First-principles data

Task: estimate the hybrid DFT (HSE06) result for ordered WSe₀.₂₅Te₁.₇₅ (Cm, #8) (uniaxial strain ε = -1.6% along [001]).
Answer: calculated E_g (direct) 1.345 eV

Task: estimate the DFT (r2SCAN) result for two-layer pseudowollastonite (CaSiO₃) (C2/c, #15) (+2% isotropic strain within the (001) plane).
Answer: total energy per atom referenced to zero strain 3.772 meV atom⁻¹ and avg. in-plane stress (+ = tension) 2.232 GPa

Task: estimate the DFT-PBEsol result for CsTlSnF₆ (P312, #149) (remark: doubtful).
Answer: average electron effective mass 2.08 m₀

Q: What does DFT (r2SCAN) give for PbMgO2 (Pnma) (at 8 GPa) (remark: without LO-TO splitting)?
A: The maximum zone-center phonon frequency (no LO-TO splitting) is 635 cm^-1.

Q: What does DFT (r2SCAN) give for Ba₂Rh (P3̄m1, #164) (in the unit cell of Ba₂Au)?
A: The lowest zone-centre optic mode frequency (negative when imaginary) is 29.03 cm^-1, the phonon-limited basal-plane resistivity at 300 K is 76.88 micro-ohm cm, the ρ_ph(300 K) along c is 71.31 micro-ohm cm, the λ_e-ph is 0.428 and the conduction-electron mean free path at 300 K is 4.294 nm.

Q: What does r2SCAN+D3(BJ) give for F (R3̄m, #166)?
A: The lowest zone-centre optic mode frequency (negative when imaginary) is 17.20 cm^-1.

Q: What does DFT (r2SCAN) give for beta-PbO₂?
A: The mass per unit volume is 9.335 g/cc, the ⟨d_NN⟩ is 2.170 Å, the lattice parameter a is 4.994 Å, the unit cell dimension c is 3.413 Å and the ⟨d⟩ from the Pb site to its 6 NNs is 2.178 Å.
Experiment gives PbO2 (P42/mnm) a density of 9.375 g/cm³ (tetragonal, 293 K) and a = 4.98, c = 3.4 Å (rutile type, X-ray diffraction).

Q: What does DFT-PBEsol give for CaHfN₂ (I4₁/amd, #141)?
A: The second-order elastic constant C44 is 43.80 GPa, the VRH Poisson's ratio is 0.289, the longitudinal sound speed in the polycrystalline material is 6.078 km/s, the polycrystalline transverse sound velocity is 3.312 km/s and the Debye temperature (elastic) is 472.3 K.

Task: estimate the DFT-PBEsol result for BaZnO₂ (Cmcm, #63) (+2% isotropic strain within the (010) plane).
Answer: lowest zone-centre optic mode frequency (negative when imaginary) 65.55 cm^-1, mean κ_lat (T = 300 K) 3.453 W/m-K and lattice thermal conductivity (κ_xx + κ_yy + κ_zz)/3 at 300 K with one isotope per element 3.468 W/m-K

Task: estimate the MACE-MPA-0 (machine-learned potential) result for CaScNi2Ga2 (P-3m1).
Answer: formation enthalpy -0.55 eV atom⁻¹

Q: What does DFT (r2SCAN) give for WNb (Fd-3m)?
A: The mass per unit volume is 13.73 g/cc, the ⟨d_NN⟩ is 2.791 Å, the lattice parameter a is 6.446 Å and the ⟨d⟩ from the W site to its 8 NNs is 2.791 Å.

Q: What does r2SCAN+SOC give for WNb₃C₃ (R3m, #160)?
A: The mean atomic volume is 12.1 Å³ per atom.